First-principles data

1. imiterite Ag$_2$HgS$_2$: HSE06 computed smallest direct band-gap energy E$_g$,dir 1.46 eV, computed band gap in the presence of spin-orbit coupling 1.45 eV, computed min. direct gap (incl. SOC) 1.45 eV
2. Ag$_2$CrO$_4$ in I$\bar{4}$2m, no. 121: r²SCAN shifted to the HSE06 gap static refractive index n(0) 2.26, high-frequency dielectric constant 5.12, real part of the complex refractive index at 589 nm 2.68, birefringence in the long-wavelength limit 0.073, birefringence Δn at 589 nm 0.449, photon energy at which the direct absorption coefficient reaches 1 μm⁻¹ 2.14 eV
3. Ti4VS8 in C2/m: r2SCAN shortest Ti–S distance 2.39 Å, shortest V–S distance 2.45 Å
4. AgLaMg$_2$ in Cmcm, no. 63: r2SCAN R(450 nm) 68 %, R(550 nm) 69 %, R(633 nm) 69 %, R(650 nm) 69 %